First-principles data

formula & space group & system & method & remark & ΔE$_{sub}$ [eV] \\
\hline
trigonal Al1 Ga5 Sb6 & P3m1 & Pb$_{Ga}$ center (site 4 of 5), 1 of 15 replaced & SCAN & doubtful: it includes the strain energy of another functional's geometry & 0.92 \\
Nb1 S4 W1 & - & Nb-site vanadium in a sheet, 1 of 6 replaced & PET-OMat-S (machine-learned potential) & - & 0.51 \\